Computed values

bare CoSi2(111), ending in a Si-Co-Si trilayer, C atom (bonded to 3 H and C; one of 2 alike) of intact adsorbed AlMe2(OiPr), coverage 0.91 per nm² | r²SCAN on r²SCAN+rVV10 geometries (remark: at best metastable, as a reacted form is lower) | Bader charge of C (ground state): 0.08 e | Bader charge of C (with the core hole, counting its charge): -1.09 e | adsorbate's gain of Bader electrons with the core hole (which overstates the charge transfer): 0.31
gaseous C2F3, name: trifluorovinyl radical | ωB97M-V//ωB97X-D3(BJ) | change in the anion's energy on relaxing from the neutral's geometry: -0.75 eV